4H-SiC(0001), with one H on each top Si atom, after replacing 1.0 H per nm² by I, reaction H(surface) + HI(g) → I(surface) + H2(g), 0.98 nm² cell by RPA@PBEsol//r²SCAN+rVV10 (remark: r2SCAN+rVV10 missed its lab check on metals; on the hexagonally stacked one of this polytype's two terraces) -> coverage-averaged reaction energy, 0 → this coverage -0.82 eV
AlN(0001) (0.75 ML NH₂ and 0.25 ML NH₃ filling the Al top sites) + 2.0 HCl adsorbed per nm², reaction HCl(g) → HCl(surface, split or whole), A = 1.00 nm² per surface cell by rev-vdW-DF2//r²SCAN+rVV10 (remark: not checked against measurements; a rebuilt layer, which a real surface needn't reach; the polar slab has an unscreened field) -> coverage-averaged reaction energy, 0 → this coverage -1.47 eV, ΔE_r averaged over the coverage interval starting at 1.0 nm⁻² and ending at this coverage -1.57 eV
GaN(0001) at 3 F per 4 top-layer Ga, in which 5.7 N atoms per nm² have each been replaced by 3 F, reaction N(surface) + 3 HF(g) → 3 F(surface) + NH3(g), A = 1.05 nm² per surface cell by HSE06//r²SCAN+rVV10 (remark: not checked against measurements; a rebuilt layer, which a real surface needn't reach; the polar slab has an unscreened field) -> coverage-averaged reaction energy, 0 → this coverage -2.05 eV, ΔE_r averaged over the coverage interval starting at 3.8 nm⁻² and ending at this coverage -1.70 eV
Ge(111)-H surface with 9.6 nm⁻² of additional adsorbed H on top of one H per top Ge atom, reaction 1/2 H2(g) → H(surface), A = 1.25 nm² per surface cell by r²SCAN+rVV10 (remark: this method missed its lab check on metals; a rebuilt layer, which a real surface needn't reach) -> coverage-averaged reaction energy, 0 → this coverage 0.21 eV, ΔE_r averaged over the coverage interval starting at 6.4 nm⁻² and ending at this coverage 0.19 eV
initially bare tetragonal SrTiO3(001), TiO2-ended, after adsorbing 7.4 HF per nm², reaction HF(g) → HF(surface, split or whole), 1.21 nm² cell by rev-vdW-DF2//r²SCAN+rVV10 (remark: not checked against measurements; a rebuilt layer, which a real surface needn't reach) -> coverage-averaged reaction energy, 0 → this coverage -1.65 eV, ΔE_r averaged over the coverage interval starting at 5.0 nm⁻² and ending at this coverage -1.37 eV